First-principles data

[PBEsol on HSE06 geometries] SiO2 on the polar faces of 4H-SiC, C dangling bond (backed by three Si, a C adatom over a second-layer C) with N in place of the C (charge +2; 0.1 Å into the 4H-SiC from the interface at the Si face (0001) of 4H-SiC; nearest its centre are N at 0.0 Å, C at 1.6 Å and Si at 1.9 Å) in a stack (remark: atoms' shifts narrowly missed their lab check; one small model of the interface): initial-state C 1s binding-energy shift caused by the defect (one atom 1.6 Å from the defect's centre) = 3.57 eV, initial-state Si 2p binding-energy shift caused by the defect (mean over 2 atoms 1.9 Å from the defect's centre) = 2.08 eV, initial-state Si 2p binding-energy shift caused by the defect (one atom 2.0 Å from the defect's centre) = 2.04 eV, initial-state C 1s binding-energy shift caused by the defect (mean over 6 atoms 3.3 Å from the defect's centre) = 1.19 eV, initial-state O 1s binding-energy shift caused by the defect (one atom 3.4 Å from the defect's centre) = 0.85 eV, initial-state Si 2p binding-energy shift caused by the defect (one atom 3.5 Å from the defect's centre) = 2.07 eV